Computed values

AlBr2⁻ formation by electron attachment to gas-phase AlClBr2 with loss of a neutral chlorine atom by ωB97M-V//ωB97X-D3(BJ) (remark: not checked against measurements) => Eth (thermochemical, 0 K) 2.36 eV
dissociative electron capture by gaseous FeBr(CO)4 to give Fe(CO)4 + Br⁻ by PBE0-D3(BJ)//ωB97X-D3(BJ) (remark: not checked against measurements; a ground state's spin is unsure) => Eth (thermochemical, 0 K) -0.61 eV
gas-phase dissociative electron attachment e⁻ + Al(MeCp) → Al⁻ + MeCp by B2GP-PLYP-D3(BJ)//ωB97X-D3(BJ) (remark: not checked against measurements) => Eth (thermochemical, 0 K) 3.62 eV
the gas-phase dissociative electron attachment e⁻ + Cu(O2CH)2 → Cu(O2CH) + O2CH⁻ by ωB97M-V//ωB97X-D3(BJ) (remark: not checked against measurements) => Eth (thermochemical, 0 K) 0.04 eV
the gas-phase dissociative electron attachment e⁻ + TiClBr2 → TiBr2 + Cl⁻ by PBE0-D3(BJ)//ωB97X-D3(BJ) (remark: not checked against measurements) => Eth (thermochemical, 0 K) 0.89 eV
reaction CF3OCF3(g) + e⁻ → CF3OCF2⁺(g) + F(g) + 2e⁻, parent molecule: bis(trifluoromethyl) ether by CCSD(T)//ωB97X-D3(BJ) => Eth (thermochemical, 0 K) 13.55 eV
gas-phase dissociative electron attachment e⁻ + TeCl(OEt) → TeCl + OEt⁻ by CCSD(T)//ωB97X-D3(BJ) (remark: not checked against measurements) => Eth (thermochemical, 0 K) 0.67 eV
gas-phase dissociative electron attachment e⁻ + CMe2 → CMe + CH3⁻ by CCSD(T)//ωB97X-D3(BJ) (remark: not checked against measurements; a ground state's spin is unsure) => Eth (thermochemical, 0 K) 3.43 eV
electron-impact ion-pair formation from gas-phase MoF5(NCO) yielding MoF5⁺ and NCO⁻ by PBE0-D3(BJ)//ωB97X-D3(BJ) (remark: not checked against measurements) => Eth (thermochemical, 0 K) 9.11 eV
the gas-phase dissociative electron attachment e⁻ + MoOBr2 → MoBr2 + O⁻ by ωB97M-V//ωB97X-D3(BJ) (remark: not checked against measurements; unsure, as CCSD(T) disagrees) => Eth (thermochemical, 0 K) 5.03 eV
the gas-phase dissociative ionization e⁻ + Li(Me-amd) → Li⁺ + Me-amd + 2 e⁻, Me-amd: N,N'-dimethylacetamidinato by ωB97M-V//ωB97X-D3(BJ) (remark: not checked against measurements) => Eth (thermochemical, 0 K) 9.15 eV
the gas-phase dissociative electron attachment e⁻ + CHI2 → CHI⁻ + I by ωB97M-V//ωB97X-D3(BJ) (remark: not checked against measurements) => Eth (thermochemical, 0 K) 0.71 eV
neutral loss of SiH3 on electron ionization of gaseous Rh(SiH3)(CO)2 (products: Rh(CO)2⁺ + SiH3 + 2 e⁻) by PBE0-D3(BJ)//ωB97X-D3(BJ) (remark: not checked against measurements; a ground state's spin is unsure) => Eth (thermochemical, 0 K) 10.64 eV
gas-phase ion-pair formation e⁻ + SnMe2(CF3) → SnMe2⁺ + CF3⁻ + e⁻ by ωB97M-V//ωB97X-D3(BJ) (remark: not checked against measurements) => Eth (thermochemical, 0 K) 7.60 eV
reaction NbCl2(g) + e⁻ → NbCl⁺(g) + Cl(g) + 2e⁻ by r2SCAN-D4//ωB97X-D3(BJ) (remark: not checked against measurements) => Eth (thermochemical, 0 K) 12.30 eV
the gas-phase dissociative electron attachment e⁻ + CClI3 → CI3⁻ + Cl by PBE0-D3(BJ)//ωB97X-D3(BJ) (remark: not checked against measurements) => Eth (thermochemical, 0 K) 0.39 eV